C diffusion along the Σ13 (320)[001] symmetric tilt grain boundary in fcc Cu / RPBE (remark: the same calculation in r2SCAN missed its lab check) / energy difference between substitutional C and the most stable state of C there: 0.22 eV / energy penalty for interstitial occupancy by C relative to its most stable state there: 0.00 eV